With r2SCAN meta-GGA, we obtain for rock-salt SrS a harmonic mean of the directional hole effective masses of 0.561 m_e and a Tm of 2652 K. Measurements on SrS (Fm-3m) find a melting point of 2227 °C (cubic).
Calculations on ordered Si0.5Ge0.5 [No. 12] (+0.75% biaxial strain in the (100) plane) with DFT (PBE) yield a harmonic mean of the directional hole effective masses of 0.123 m_e, an energy relative to the unstrained structure of 1.312 meV atom⁻¹ and a mean biaxial stress (tension positive) of 1.266 GPa.
Calculations on RbSn2P3O12 [R-3] (-0.8% uniaxial strain along [0001]) with DFT (PBEsol) (remark: doubtful) yield a harmonic mean of the directional hole effective masses of 5.964 m_e.
Calculations on Al3PAs2 [No. 44] (-1% uniaxial strain along [010]) with PBE+D3 yield a harmonic mean of the directional hole effective masses of 0.275 m_e.
With DFT (PBEsol), we obtain for InGa5P3As3 [No. 8] (-2.25% biaxial strain in the (001) plane) a harmonic mean of the directional hole effective masses of 0.176 m_e, an energy relative to the unstrained structure of 10.35 meV atom⁻¹ and a mean biaxial stress (tension positive) of -3.323 GPa.
Calculations on GeSi2O6 [No. 21] (+3% uniaxial strain along [010]) with DFT (PBE) (remark: doubtful) yield a harmonic mean of the directional hole effective masses of 3.140 m_e.
Calculations on Cd3BeS2Se2 [Cmm2] with DFT (PBE) (remark: doubtful) yield a harmonic mean of the directional hole effective masses of 0.732 m_e.
With DFT (PBEsol), we obtain for the yttrium gallium nitride Y3Ga2N5 [No. 12] a harmonic mean of the directional hole effective masses of 0.490 m_e.
Calculations on the cesium rhodium copper carbide Cs4RhCuC4 [No. 164] (+4.5% biaxial strain in the (11-20) plane) with DFT (PBEsol) (remark: doubtful) yield a harmonic mean of the directional hole effective masses of 3.473 m_e and an energy relative to the unstrained structure of 40.51 meV atom⁻¹.
With DFT (PBEsol), we obtain for the strontium cadmium tungsten oxide Sr2CdWO6 [No. 44] a harmonic mean of the directional hole effective masses of 0.704 m_e and an E − E(I4/m) of 57.51 meV atom⁻¹.
Calculations on Ge2Si3 [Imm2] (+1% uniaxial strain along [001], other dimensions held) with DFT (PBEsol) yield a harmonic mean of the directional hole effective masses of 0.162 m_e, an energy relative to the unstrained structure of 0.865 meV atom⁻¹ and a σ_uniaxial (tensile > 0) of 1.395 GPa.
Calculations on Y2TaNbO8 [C2] with PW91 yield a harmonic mean of the directional hole effective masses of 1.786 m_e.
Calculations on Mg3H4O5 [No. 164] (+2.4% uniaxial strain along [1-100]) with PBE+D3(BJ) yield a harmonic mean of the directional hole effective masses of 1.242 m_e, an energy relative to the unstrained structure of 2.183 meV atom⁻¹ and a σ_uniaxial (tensile > 0) of 3.886 GPa.
Calculations on InAl3O6 [Cm] (-0.8% biaxial strain in the (001) plane) with DFT (PBEsol) (remark: doubtful) yield a harmonic mean of the directional hole effective masses of 2.517 m_e.
With DFT (PBEsol), we obtain for HfGe4SiN8 [R3m] a harmonic mean of the directional hole effective masses of 0.781 m_e, a G_VRH of 119.8 GPa, a Young's modulus (Voigt–Reuss–Hill average) of 307.1 GPa, an elastic stiffness c11 of 424.6 GPa and an elastic stiffness c12 of 155.4 GPa.
Calculations on SnWO5 [Cc] with TPSS (remark: doubtful) yield a harmonic mean of the directional hole effective masses of 8.800 m_e.